| Formula | Symmetry | System | Theory | Remark | Result |
|---|---|---|---|---|---|
| W (tungsten) | Im3̄m, #229 | Mg on W's site at the coherent twin boundary on (112) | PBEsol on r2SCAN geometries | not checked against measurements; the reference site may not be converged | ΔE_seg (site adjacent to the fault plane, nearest position, negative = segregation favored) 0.092 eV; minimum segregation energy among sites near the fault, negative if attractive -0.093 eV |
| amorphous mixed oxide of indium, gallium and zinc in the atomic proportions 1:1:2 | - | O atom (bonded to 2 In and 2 Zn; 2.89 Å from the defect) at interstitial H (charge -1; as a hydroxyl; nearest metals Zn at 2.3 Å, Zn at 2.5 Å, Zn at 2.6 Å, In at 2.9 Å and Zn at 2.9 Å) | r2SCAN | such values missed their lab check; a learned potential made the glass; it may ionize in a larger cell; metals trap two of the electrons, and in HSE06 such forms are almost never as stable as charge +1; includes a lasting rearrangement of the glass | ¹⁷O quadrupole coupling C_Q (eQV_zz/h) -2.01 MHz; η_Q 0.71 |
| reaction NiH₂⁺(g, rearranged) → NiH(g) + H⁺(g) | - | - | ωB97M-V//ωB97X-D3(BJ) | not checked against measurements | 0 K dissociation energy 8.15 eV |
| tetragonal Hf₀.₅Zr₀.₅O₂:Sn (P42/nmc, Sn at 6.25% of cations) | - | coherent with the (111) plane of the polar phase at 0% biaxial strain, in its own most stable orientation, one SQS supercell (Hf₁₅Zr₁₅Sn₂O₆₄) | r2SCAN+rVV10 | - | mean Born dynamical charge of Sn 4.40 e; mean Born dynamical charge of Hf 5.30 e; mean Born dynamical charge of Zr 5.38 e; mean Born dynamical charge of O -2.64 e |
| C | Fd-3m | Cu on C's site, charge -1, spin 1, about C2v symmetry, nucleus: C with 3 C at 1.47 to 1.50 Å and 1 Cu at 1.77 Å, 1.77 Å from the atom with the most spin, mean of 2 alike | HSE06 | - | smallest-magnitude principal component of the carbon-13 HFC tensor -0.01 MHz; intermediate-magnitude principal value of the ¹³C hyperfine tensor -0.72 MHz; ¹³C hyperfine tensor eigenvalue with the largest absolute value 23.9 MHz; core-polarization correction to the ¹³C Fermi-contact hyperfine coupling -9.24 MHz |
| polar orthorhombic (Pca21) HfO2 with In on 12.5% of the cation sites and Ta on 12.5% of the cation sites | - | stress-free, one quasi-random Hf24In4Ta4O64 cell | r2SCAN | - | average clamped static dielectric constant 22.8; static dielectric tensor component ε_11 at fixed strain, with 1 along the long axis a 20.0; κ along b (static, fixed strain) 25.0; clamped static relative permittivity along the polar axis c 23.5 |
| Al₂O₃/Al₀.₂₅Ga₀.₇₅N(0001) interface | - | Al atom (bonded to 5 O at 1.81 to 1.97 Å; 2.1 Å from the defect's centre; 1.8 Å into the amorphous Al2O3 from the interface at the Ga face (0001) of Al0.25Ga0.75N) at an O vacancy (charge 0; 0.8 Å into the amorphous Al2O3 from the interface at the Ga face (0001) of Al0.25Ga0.75N) in a stack | HSE06 ΔSCF | atoms' shifts narrowly missed their lab check; one small model of the interface; the glass has partly ordered; the frozen core made Al's shifts 12% off in test molecules; includes this model's interface dipole | Al 2p core-level shift (CLS) from the mean binding energy inside the Al₀.₂₅Ga₀.₇₅N in the absence of the defect 1.07 eV |
| splitting of chemisorbed CH₂OH into adsorbed HCHO and a hydrogen adatom on Si-terminated C54-type TiSi₂(111) | - | - | harmonic transition-state theory on RPBE//rev-vdW-DF2 | - | log10 k_fwd (s⁻¹) at 200 °C 5.4; log10 k_fwd (s⁻¹) at 300 °C 6.6; log10 k_fwd (s⁻¹) at 400 °C 7.4; log10 of the reverse rate constant in s⁻¹ at 300 °C, per site at unit coverages 3.0 |